Calculations on o-LiBH4 with r2SCANh yield a formation energy of -0.38 eV/atom. In experiments on it, the formation enthalpy is -190.8 kJ/mol (298 K).
With r²SCAN, we obtain for rhombohedral Ga4Co3 (R-3m) a density of 8.41 g/cm³, an energy above competing phases of 34 meV/atom, a cohesive energy of 3.81 eV/atom and a states at Fermi level of 0.62 per eV per atom.
Calculations on tetragonal In2Pt5Ni (I4/mmm) with r²SCAN yield a net magnetic moment of 0.16 μB/atom.
With r²SCAN, we obtain for Zr8C4N3 (C2/m) a volume of 13.5 Å³/atom.
With HSE06, we obtain for monoclinic Ta2FeMnBiSr3O12 (Cc) a calculated band gap of 2.08 eV.
Calculations on tetragonal TiEr2S5 (I4/mmm) with r2SCAN+rVV10 yield a formation energy of -1.79 eV/atom.
With r²SCAN, we obtain for monoclinic Ti3Cu4O8 (P2/m) a volume of 12.0 Å³/atom.
Calculations on Os2Y2O7 pyrochlore with HSE06 yield a formation energy of -2.23 eV/atom.